compound; case; functional; remark; energy of the crystal that it was cut from relative to the bulk monoclinic (P21/c) phase [meV per cation]
a free-standing (011) film of 8 cation layers cut from polar orthorhombic (Pca21) ZrO2; polar axis c, with 1 NH3 taken up on each face per 38 Å² cell; one-shot HSE06 on r2SCAN+rVV10 orbitals and geometries; not checked against measurements; 62.4